{"compound": "clean Mo(100) surface after addition of 10.1 S/nm²", "system": "recoil ejection of S from the surface, T = 0 K, cell area A = 0.79 nm², E_recoil = 5.7 eV, outward and ⊥ surface, outermost S bound to 4 substrate Mo atoms, single trajectory", "method": "r2SCAN molecular dynamics", "PE gain (t = 9.22 fs) [eV]": 0.99, "PE gain (t = 20.33 fs) [eV]": 2.72, "PE gain (t = 35.26 fs) [eV]": 4.22, "PE gain (t = 52.57 fs) [eV]": 4.78, "PE gain (t = 77.73 fs) [eV]": 5.08, "PE gain (t = 111.7 fs) [eV]": 5.17}
{"compound": "bare TiN(100)", "system": "one impact of a neutral 15 eV Ar atom, incident along the normal, aimed at a point 0.1 Å from the highest Ti atom, on a line that passes 0.10 Å from Ti 0.2 Å below the top and 0.10 Å from N 2.2 Å below the top, slab at 0 K, depths below the host's highest atom, negative above it", "method": "r2SCAN molecular dynamics", "remark": "one trajectory, not a mean", "PE gain (t = 59.7 fs) [eV]": 9.63, "PE gain (t = 79.3 fs) [eV]": 6.00, "PE gain (t = 99 fs) [eV]": 5.56, "PE gain (t = 115.8 fs) [eV]": 5.98, "PE gain (t = 132.6 fs) [eV]": 6.25, "PE gain (t = 152.3 fs) [eV]": 6.03}
{"compound": "reconstructed amorphous Al₂O₃ with F", "system": "one impact of a neutral 5 eV H atom, target at 0 K, bombarded at normal incidence, line of incidence 1.32 Å from F (0.7 Å above the surface) and 1.45 Å from Al (0.5 Å deep), depth zero at the highest host atom, negative on the vacuum side", "method": "r2SCAN molecular dynamics", "remark": "one trajectory, not a mean; a learned potential made the glass", "PE gain (t = 0.3 fs) [eV]": -0.02, "PE gain (t = 2.3 fs) [eV]": -0.01, "PE gain (t = 4.4 fs) [eV]": 0.10, "PE gain (t = 6.4 fs) [eV]": 0.42, "PE gain (t = 8.6 fs) [eV]": 0.79, "PE gain (t = 10.8 fs) [eV]": 1.42}
{"compound": "chlorinated monoclinic HfO2(-111), with 2.3 terminal Cl and 6.9 bridging Cl per nm²", "system": "recoil ejection of HfCl3 from the surface, kick along the outward normal to the group HfCl3 as a whole with ligands that it shared with its neighbours, which has 4 Hf-O and 5 Cl-Hf bonds to the surface and whose Hf lies 2.16 Å below the highest atom, 1.31 nm² cell at 0 K, one trajectory after a recoil of 17.21 eV", "method": "r2SCAN molecular dynamics", "remark": "may be off, as the trajectory didn't conserve energy well", "PE gain (t = 15.9 fs) [eV]": 2.07, "PE gain (t = 32.57 fs) [eV]": 4.05, "PE gain (t = 52.89 fs) [eV]": 5.78, "PE gain (t = 73.44 fs) [eV]": 6.88, "PE gain (t = 97.57 fs) [eV]": 8.46, "PE gain (t = 124.53 fs) [eV]": 10.06}
{"compound": "bare Si(100)-p(2×2) surface with asymmetric dimers", "system": "one impact of a neutral 25 eV Kr atom, perpendicular incidence, nominal impact point 0.1 Å from the topmost Si, incidence axis 0.10 Å from Si in the top layer and 1.82 Å from Si 1.4 Å below that layer, Ts = 0 K, depth zero at the host's topmost atom and increasing into the bulk", "method": "r2SCAN molecular dynamics", "remark": "one trajectory, not a mean", "PE gain (t = 1.3 fs) [eV]": 0.01, "PE gain (t = 9.9 fs) [eV]": 0.18, "PE gain (t = 18.5 fs) [eV]": 0.99, "PE gain (t = 27.4 fs) [eV]": 2.95, "PE gain (t = 37.3 fs) [eV]": 5.96, "PE gain (t = 51.5 fs) [eV]": 3.80}
{"compound": "clean Cu(111)", "system": "one impact of a neutral 25 eV Xe atom, perpendicular incidence, nominal impact point 0.1 Å from the topmost Cu, incidence axis 0.10 Å from Cu in the top layer and 1.36 Å from Cu 2.1 Å below that layer, Ts = 0 K, depth zero at the host's topmost atom and increasing into the bulk", "method": "r2SCAN molecular dynamics", "remark": "one trajectory, not a mean", "PE gain (t = 64.8 fs) [eV]": 10.01, "PE gain (t = 105 fs) [eV]": 12.63, "PE gain (t = 236.6 fs) [eV]": 11.51, "PE gain (t = 356.1 fs) [eV]": 6.06, "PE gain (t = 430.3 fs) [eV]": 4.12, "PE gain (t = 538 fs) [eV]": 4.97}
{"compound": "Si0.5Ge0.5(100)-(2×1), with one H on each dimer atom, then modified (H replaced by Cl: 4.9 per nm²)", "system": "recoil ejection of GeCl from the surface, kick along the outward normal to the group GeCl as a whole, which has 2 Ge-Ge and 1 Ge-Si bonds to the surface and whose Ge lies 2.06 Å below the highest atom, 1.22 nm² cell at 0 K, one trajectory after a recoil of 7.038 eV", "method": "r2SCAN molecular dynamics", "PE gain (t = 16.19 fs) [eV]": 0.90, "PE gain (t = 31.59 fs) [eV]": 2.37, "PE gain (t = 51.39 fs) [eV]": 3.57, "PE gain (t = 75.59 fs) [eV]": 4.17, "PE gain (t = 101.99 fs) [eV]": 4.44, "PE gain (t = 134.99 fs) [eV]": 4.99}
{"compound": "amorphous SiO2 with 1.4 free OH per nm²", "system": "one impact of a neutral 50 eV Ar atom, incident along the normal, aimed at a point 0.1 Å from the highest Si atom, on a line that passes 1.28 Å from O at the top and 1.96 Å from H 0.1 Å above the top, slab at 0 K, depths below the host's highest atom, negative above it", "method": "r2SCAN molecular dynamics", "remark": "one trajectory, not a mean; a learned potential made the glass", "PE gain (t = 32.6 fs) [eV]": 16.34, "PE gain (t = 49.2 fs) [eV]": 22.81, "PE gain (t = 64.8 fs) [eV]": 24.69, "PE gain (t = 79.8 fs) [eV]": 28.94, "PE gain (t = 121.1 fs) [eV]": 31.27, "PE gain (t = 365.2 fs) [eV]": 17.81}
{"compound": "F-modified Ge(100) (3.1 F atoms/nm² added to the clean p(2×2) buckled-dimer surface)", "system": "recoil ejection of F from the surface, one trajectory with 5.156 eV imparted along the outward normal to the topmost atom, F, held to the surface by 1 F-Ge bond, 1.28 nm² surface cell at 0 K", "method": "r2SCAN molecular dynamics", "PE gain (t = 7.82 fs) [eV]": 1.36, "PE gain (t = 17.45 fs) [eV]": 2.78, "PE gain (t = 29.91 fs) [eV]": 3.61, "PE gain (t = 42.61 fs) [eV]": 3.99, "PE gain (t = 60.23 fs) [eV]": 4.23}
{"compound": "clean Ru(0001)", "system": "one impact of a neutral 25 eV Cl atom, normally incident, aimed 0.77 Å from a top-layer Ru atom and 1.30 Å from one 2.0 Å deep, substrate temperature 0 K, depths relative to the highest substrate atom, negative above it", "method": "r2SCAN molecular dynamics", "remark": "one trajectory, not a mean", "PE gain (t = 0.7 fs) [eV]": -1.90, "PE gain (t = 5.9 fs) [eV]": -2.98, "PE gain (t = 11 fs) [eV]": -3.41, "PE gain (t = 16.3 fs) [eV]": 4.21, "PE gain (t = 20.2 fs) [eV]": 12.86, "PE gain (t = 24.1 fs) [eV]": 5.13}
{"compound": "AlN(0001):OH(0.75 ML)+H₂O(0.25 ML) on top Al atoms", "system": "recoil ejection of H from the surface, one trajectory with 6.205 eV imparted along the outward normal to the topmost atom, H, held to the surface by 1 H-O bond, 1.00 nm² surface cell at 0 K", "method": "r2SCAN molecular dynamics", "PE gain (t = 1.64 fs) [eV]": 1.79, "PE gain (t = 3.81 fs) [eV]": 4.11, "PE gain (t = 8.42 fs) [eV]": 5.23, "PE gain (t = 15.3 fs) [eV]": 5.38, "PE gain (t = 21.46 fs) [eV]": 5.43, "PE gain (t = 28.45 fs) [eV]": 5.43}
{"compound": "rearranged form of bare β-Si3N4(0001)", "system": "one impact of a neutral 25 eV C atom, incident along the normal, on a line that passes 1.78 Å from N 0.8 Å below the top and 0.46 Å from Si 1.9 Å below the top, slab at 0 K, depths below the host's highest atom, negative above it", "method": "r2SCAN molecular dynamics", "remark": "one trajectory, not a mean", "PE gain (t = 20.5 fs) [eV]": 7.93, "PE gain (t = 26.3 fs) [eV]": 6.70, "PE gain (t = 74.5 fs) [eV]": 4.97, "PE gain (t = 171.4 fs) [eV]": 3.32, "PE gain (t = 292.5 fs) [eV]": 0.32, "PE gain (t = 450.8 fs) [eV]": -2.01}